crystal	symmetry	theory	result
CsCeAgS3	Cmcm	r²SCAN+rVV10	electrons per atom (filled shells, Cs 5p) 6.0; band centre from the valence band top (filled shells, Cs 5p) -7.65 eV; electrons per atom (filled shells, Ag 4d) 9.8; band centre from the valence band top (filled shells, Ag 4d) -3.53 eV; electrons per atom (filled shells, Ce 5d) 2.2; electrons per atom (filled shells, Ce 4f) 1.0
Zn2Ti3O8	C2/m	r²SCAN	electrons per atom (filled shells, Zn 3d) 9.9; band centre from the valence band top (filled shells, Zn 3d) -4.41 eV; electrons per atom (filled shells, Ti 3d) 1.9; band centre from the valence band top (filled shells, Ti 3d) -3.29 eV; electrons per atom (filled shells, O 2p) 5.0; band centre from the valence band top (filled shells, O 2p) -2.58 eV
KCdSeF	P63mc	r²SCAN+rVV10	electrons per atom (filled shells, K 3p) 6.0; band centre from the valence band top (filled shells, K 3p) -12.32 eV; electrons per atom (filled shells, Cd 4d) 10; band centre from the valence band top (filled shells, Cd 4d) -7.49 eV; electrons per atom (filled shells, Se 4p) 5.2; band centre from the valence band top (filled shells, Se 4p) -1.42 eV
Y3PtSn3	C2/m	r²SCAN	electrons per atom (filled shells, Sn 5p) 3.0; band centre from the Fermi level (filled shells, Sn 5p) -2.69 eV